An N atom (bonded to 2 C and Hf; one of 3 alike) of intact adsorbed Hf(NEtMe)4 on amorphous SiO2 with 4.1 F atoms/nm² (adsorbate coverage of 0.69 per nm²) was studied in HSE06 ΔSCF on r2SCAN+rVV10 geometries (remark: its lab check passed, but had no case like this; one small patch, and a learned potential made the glass; the surface is metastable, as it has a lower form), where its N 1s binding energy (referenced to the vacuum level of the adsorbate-free surface, calibrated to one measured line) equals 403.40 eV.

Within PBEsol ΔSCF on r2SCAN+rVV10 geometries, an N atom (bonded to 2 H and N, and to Ti of the surface) of intact adsorbed N2H4 on bare (101) surface of anatase TiO2 (adsorbate coverage of 0.86 per nm²) is found to have a N 1s binding energy (referenced to the vacuum level of the adsorbate-free surface, calibrated to one measured line) of 406.16 eV.

A surface N atom (bonded to 2 H and Al, and to Sn of the adsorbate; donating an H bond to N; level with the adsorbate-free surface's top heavy atom) beside the adsorbed product of the step N-H* + Sn(NMe2)4 → N-Sn(NMe2)3* + HNMe2 on AlN(10-10) surface with every topmost Al capped by one NH2 and every topmost N by one H (adsorbate coverage of 1.08 per nm²) was studied in HSE06 ΔSCF on r2SCAN+rVV10 geometries (remark: its lab check passed, but had no case like this; the product may have lower forms), where its N 1s binding energy (referenced to the vacuum level of the adsorbate-free surface, calibrated to one measured line) equals 402.13 eV and its ΔBE(N 1s) vs. the substrate peak equals 1.19 eV.

Within HSE06 ΔSCF on r2SCAN+rVV10 geometries, a surface N atom (bonded to 3 Si; 2.0 Å below the adsorbate-free surface's top heavy atom; N-Si 1.74 to 1.77 Å; one of 2 alike) beside reacted SiH4 (split into SiH3 (on N) and H (on Si)) on bare (10-10) β-Si3N4 (adsorbate coverage of 0.76 per nm²) (remark: its lab check passed, but had no case like this; other products may be lower) is found to have a N 1s binding energy (referenced to the vacuum level of the adsorbate-free surface, calibrated to one measured line) of 403.32 eV and a ΔBE(N 1s) vs. the substrate peak of -0.26 eV.

Within RPBE ΔSCF on r2SCAN+rVV10 geometries, an N atom (bonded to 2 C and Mo) of intact adsorbed Mo(NtBu)2(NMe2)2 on bare (0001)-oriented ruthenium surface (adsorbate coverage of 0.63 per nm²) (remark: its lab check passed, but had no case like this; partly dissociated, with a bond stretched by over 18%) is found to have a N 1s core-level binding energy (CLBE, Fermi-level reference, aligned to one measured peak) of 397.79 eV.

Within HSE06 ΔSCF on r2SCAN+rVV10 geometries, an N atom (bonded to 2 C and Ti; one of 2 alike) of intact adsorbed Ti(NMe2)4 on bare Ge(100), with buckled dimers (p(2×2)) (coverage 0.78 per nm²) (remark: its lab check passed, but had no case like this; less sure, as electrons probably drifted into a level that the hole pulls down) is found to have a N 1s binding energy (referenced to the vacuum level of the adsorbate-free surface, calibrated to one measured line) of 402.99 eV.

Within HSE06 ΔSCF on r2SCAN+rVV10 geometries, an N atom (in H8NSi3; bonded to 3 Si, and to Zn of the surface) of reacted trisilylamine (split into H8NSi3 (on O and Zn) and H (on Zn)) on hydroxylated wz-ZnO(0001) (5.6 μ-OH nm⁻²) (adsorbate coverage of 0.92 per nm²) (remark: its lab check passed, but had no case like this; the slab has an unscreened polarization field; the slab's own field lowers the top's lines by roughly 0.2 eV against the substrate's; other products may be lower) is found to have a N 1s binding energy (referenced to the vacuum level of the adsorbate-free surface, calibrated to one measured line) of 401.21 eV.

An N atom (bonded to C and W) of intact adsorbed W(NtBu)2(NMe2)2 on clean MgO(100) slab (adsorbate coverage of 0.57 per nm²) was studied in HSE06 ΔSCF on r2SCAN+rVV10 geometries (remark: its lab check passed, but had no case like this; less sure, as electrons probably drifted into a level that the hole pulls down), where its N 1s binding energy (referenced to the vacuum level of the adsorbate-free surface, calibrated to one measured line) equals 401.66 eV.

An N atom (in NH2; bonded to 2 H, and to 2 Al of the surface; one of 2 alike) of the adsorbed product of the step N2H4 → NH2* + NH2* (N2H4 dissociates at its N-N bond) on bare (111)-oriented aluminum surface (adsorbate coverage of 0.91 per nm²) was studied in PBEsol ΔSCF on r2SCAN+rVV10 geometries (remark: its lab check passed, but had no case like this; the product may have lower forms), where its N 1s core-level binding energy (CLBE, Fermi-level reference, aligned to one measured peak) equals 398.90 eV.

An N atom (bonded to 2 C and Hf, and to Zr of the surface; one of 2 alike) of intact adsorbed Hf(NEtMe)4 on OH-terminated m-ZrO2(-111) (4.5 bridging OH nm⁻²) (adsorbate coverage of 0.75 per nm²) was studied in r2SCAN ΔSCF on r2SCAN+rVV10 geometries (remark: its lab check passed, but had no case like this; at best metastable, as a reacted form is lower; a bond of the surface opens), where its N 1s binding energy (referenced to the vacuum level of the adsorbate-free surface, calibrated to one measured line) equals 402.15 eV.

An N atom (in C2H8NOSn; bonded to H, 2 C and Sn; donating an H bond to O) of the adsorbed product of the step (O)2Sn(NMe2)2* + H2O → (O)2Sn(NMe2)(OH)* + HNMe2 (earlier: Sn(NMe2)4 binds at O-H and loses NMe2 as HNMe2, then the grafted group loses NMe2 as HNMe2 to another O-H) on hydroxylated rutile SnO2(110) with terminal OH groups at 4.7 per nm² and bridging OH groups at 4.7 per nm² (adsorbate coverage of 0.78 per nm²) was studied in r2SCAN ΔSCF on r2SCAN+rVV10 geometries (remark: its lab check passed, but had no case like this; one NMe2 had taken a further hydrogen beforehand, which the equation doesn't show; the product may have lower forms), where its N 1s binding energy (referenced to the vacuum level of the adsorbate-free surface, calibrated to one measured line) equals 405.59 eV.

Within PBEsol ΔSCF on r2SCAN+rVV10 geometries, an N atom (bonded to 2 C and Zr) of intact adsorbed ZrCp(NMe2)3 on clean (-111) face of HfO2 in the monoclinic phase (adsorbate coverage of 0.76 per nm²) (remark: its lab check passed, but had no case like this) is found to have a N 1s binding energy (referenced to the vacuum level of the adsorbate-free surface, calibrated to one measured line) of 402.70 eV.

Within PBEsol ΔSCF on r2SCAN+rVV10 geometries, an N atom (in C12H35HfN4; bonded to H, 2 C and Hf; donating an H bond to O; one of 3 alike) of reacted Hf(NEtMe)4 (turned into C12H35HfN4 (with H3 from the slab, on O)) on TiN(111), with a full layer of O in the places of the next N, and H on one O in three (coverage 0.62 per nm²) (remark: its lab check passed, but had no case like this; an idealized termination; other products may be lower; the hole is probably overscreened in this small cell) is found to have a N 1s core-level binding energy (CLBE, Fermi-level reference, aligned to one measured peak) of 400.85 eV and a ΔBE(N 1s) vs. the substrate peak of 3.42 eV.

Within RPBE ΔSCF on r2SCAN+rVV10 geometries, an N atom (in C2H6N; bonded to 2 C, and to 2 Ta of the surface) of the adsorbed product of the step Hf(NMe2)4 → Hf(NMe2)3* + NMe2* on bare (110)-oriented tantalum surface (adsorbate coverage of 0.81 per nm²) (remark: its lab check passed, but had no case like this; the product may have lower forms) is found to have a N 1s core-level binding energy (CLBE, Fermi-level reference, aligned to one measured peak) of 398.60 eV.

An N atom (bonded to H, C and Si, and to Si of the surface) of intact adsorbed SiH2(NHtBu)2 on bare Si(100), with buckled dimers (p(2×2)) (coverage 0.42 per nm²) was studied in HSE06 ΔSCF on r2SCAN+rVV10 geometries (remark: its lab check passed, but had no case like this; at best metastable, as a reacted form is lower), where its N 1s binding energy (referenced to the vacuum level of the adsorbate-free surface, calibrated to one measured line) equals 404.72 eV.